Bi12Ta3ReO28 (P1)
functional: r²SCAN
formation energy: -1.78 eV/atom

K2HgTe2 (Ibam)
functional: r2SCAN+rVV10, with faces that a learned potential relaxed and DFT didn't
formation energy of a 5 nm particle, from slabs that a learned potential relaxed and DFT didn't: -0.809 eV per atom

barium tungsten oxide (BaWO3) (Pm-3m, cubic), (110) face
functional: r2SCAN+rVV10
work function: 3.38 eV

cadmium zinc selenide (CdZn2Se3) (Cc, monoclinic), antimony at the selenium position (SbSe)
functional: the study of a defect (r2SCAN+rVV10, along one configuration coordinate)
width of the defect's emission band at half its height, at 300 K: 0.31 eV
defect's Huang-Rhys factor: 15.0

titanium tungsten oxide (TiW2O8) (C2/c, monoclinic)
functional: QSGW with the vertex
band gap by QSGW with the vertex: 4.71 eV
least direct gap by QSGW with the vertex: 4.71 eV

strontium magnesium oxide (SrMgO2) (Pnma, orthorhombic)
functional: r²SCAN
density: 4.33 g/cm³
energy above competing phases: 104 meV/atom
cohesive energy: 5.17 eV/atom

cobalt diphosphide (P21/c, monoclinic), non-spin-polarized
functional: r²SCAN
volume: 12.9 Å³/atom

Ag2P3 (C2/m)
functional: the study of doping limits (r2SCAN, against HSE06's band edges)
n-type doping limit below the conduction-band bottom: -0.25 eV
p-type doping limit above the valence-band top: -0.44 eV

wolframite-type zinc tungstate
functional: HSE
calculated least direct gap: 4.56 eV
calculated band gap with spin-orbit coupling: 4.52 eV
density: 7.85 g/cm³
energy above competing phases: 15 meV/atom
observed: density 7.872 g/cm³ (sanmartinite (wolframite type), 298 K, X-ray density, X-ray diffraction)

AgGe3Te4 (Pm, monoclinic), neutral germanium-site vacancy (VGe), Ge-rich limit
functional: r2SCAN+rVV10
formation energy: 0.33 eV

Er4RuHg (F-43m)
functional: r2SCAN+rVV10
share of the equilibrium shape on {100}: 6.3 %

titanium oxide (Ti8O13) (R-3, rhombohedral)
functional: HSE
largest atomic moment: 0.65 μB
magnetisation: 0.28 T

GeMo4S8 (F-43m, cubic)
functional: r²SCAN
electronic permittivity by r2SCAN: 11.34

hafnium aluminum carbide (Hf3Al3C5) (P63/mmc, hexagonal), silver interstitial (Ag(i))
functional: r²SCAN
volume that one added Ag atom takes up: 20.2 Å³
change of the cell's net moment with one Ag atom added: 0.00 μB

barium gold zinc germanide (BaAuZn2Ge) (I4mm, tetragonal), neutral zinc-site vacancy (VZn)
functional: r²SCAN
change of the net moment by a vacancy: 0.00 μB

intermetallic LaPd2 (Pnma, orthorhombic), non-spin-polarized
functional: r²SCAN
formation energy: -0.80 eV/atom